crystal & space group & case & functional & remark & result \\
\hline
orthorhombic Ga₅P₃Se₃ & Pmm2 & selenium antisite on the gallium site, 2h position, fractional coordinates 0.5, 0.16, 0.5, optimal growth conditions for forming this defect & r2SCAN with HSE06 band edges & further charges may be stable & formation energy in the +1 charge state with the Fermi level at the valence band maximum 2.82 eV; formation energy in the 0 charge state with the Fermi level at the valence band maximum 2.96 eV; formation energy in the -1 charge state with the Fermi level at the valence band maximum 3.30 eV; formation energy in the -2 charge state with the Fermi level at the valence band maximum 4.89 eV; formation energy in the -3 charge state with the Fermi level at the valence band maximum 6.39 eV \\
Ag3P11 & Cm & S on P's site, site 2a at 0.81 0 0.04 & r2SCAN with HSE06 band edges & - & E_ZPL (hole capture, initial charge 0) 0.94 eV; relaxation energy for hole capture in charge state 0 0.54 eV; average vibrational quantum for hole capture by a center of charge 0 22 meV; lower-bound Huang-Rhys factor for capture of a hole by the defect with charge 0 25.2; classical nonradiative hole-trapping barrier (defect charge 0 before capture) 0.07 eV \\
Zn3Mo2O9 & P21/m & N on O's site, site 2e at 0.34 0.25 0.74 & HSE & - & acceptor level (0/-) above E_v 1.51 eV; acceptor level (0/-) below E_c 2.98 eV \\
tetragonal CsSH (101) & I4/m & Cs-terminated, with CsS₂H beneath, from the bulk band edges & r2SCAN+rVV10 & - & E_vac − E_VBM 4.83 eV \\
cubic TiNiCuIn (111) & F4̄3m & Cu-terminated, with Ti beneath & r²SCAN & - & E_vac − E_F 4.47 eV \\
ZnAlAsSe & R3m & As vacancy, in the growth that favours it most & r2SCAN with HSE06 band edges & further charges may be stable & formation energy in the -3 charge state with the Fermi level at the valence band maximum 9.25 eV \\
monoclinic Ta₆S & C2/c & - & r²SCAN & - & heat of formation -0.32 eV atom⁻¹ \\
monoclinic Ca₂ScSbO₆ & P2₁/c & calcium vacancy defect, optimal growth conditions for forming the defect & r2SCAN with HSE06 band edges & further charges may be stable & defect formation energy E^f for a mid-gap Fermi level 0.95 eV \\